First-principles data

With r2SCAN on r2SCAN+rVV10 geometries, we obtain for a C atom (in CH3; bonded to 3 H, and to 3 Ru of the surface) of the adsorbed product of the step NMe2* → NMe* + CH3* (earlier: NMe2 is adsorbed alone) on Ru(0001) (clean surface) (coverage 0.99 per nm²) (remark: the product may have lower forms) a ground-state Bader charge of C of -0.39 e, a final-state partial charge on C from Bader analysis, including the charge of the core hole of -1.20 e and a Bader electrons gained by the adsorbate upon core-hole creation (overestimates the charge transfer) of 0.69.